Within rev-vdW-DF2, the reaction Mo(CH3C(CH2)(CH3)N)((CH3)3CN)* → Mo((CH3)3CN)* + CH3C(CH2)(CH3)N* on Mo/Si-terminated tetragonal MoSi2(110) is found to have a molybdenum-nitrogen distance in the activated complex (bond being broken) of 2.92 Å, an imaginary frequency of the transition state (magnitude, rigid slab) of 242 cm-1, a net adsorbate charge at the transition state from Bader analysis of -1.89 e and a ZPE correction to Ea,fwd of -0.07 eV.